Simulation summary

## monoclinic HfO2 (P21/c), Si on Hf's site next to a vacancy of O, on the O site with 3 Hf neighbours at a mean 2.08 Å, net spin 1 μB at charge -1 and 0 μB at charge -2
HSE06 hybrid DFT results
remark: the host also self-traps holes; such energies were too low in their lab check
vertical emission energy for radiative hole capture at charge state -2: 4.40 eV

## α-Al2O3 (R-3c), As on O's site, net spin 1 μB at charge +4 and 0 μB at charge +3
HISS results
remark: it has rearranged away from the named sites; an unsure charge correction; such values missed their lab check
vertical emission energy for recombination of a conduction band electron with the defect in charge state +4: 4.07 eV
optical ionization energy (vertical) for electron detrapping from charge +3: 7.52 eV
vertical emission energy for radiative hole capture at charge state +3: 1.93 eV
vertical hole photoionization energy of the defect in charge state +4: 5.38 eV

## HfZrO4 (Pc, No. 7), vacancy on the O sublattice neighboring a vacancy on the Zr sublattice, O position, neighbour shell 2 Hf + 1 Zr averaging 2.11 Å, spin moment 1 μB at q = +1, 0 μB at q = 0, metastable at q = 0
HSE06 hybrid DFT results
remark: the host also self-traps holes; such energies were too low in their lab check
vertical emission energy for radiative hole capture at charge state 0: 0.06 eV
vertical hole photoionization energy of the defect in charge state +1: 3.19 eV

## β-Ga2O3, Mo substituting for Ga, Ga site with 6 O ligands, mean bond length 2.00 Å, net spin moment 1 μB when the charge is +2 and 2 μB when it is +1
DD-r2SCAN results
remark: such values missed their lab check
vertical emission energy for recombination of a conduction band electron with the defect in charge state +2: 1.93 eV
optical ionization energy (vertical) for electron detrapping from charge +1: 4.08 eV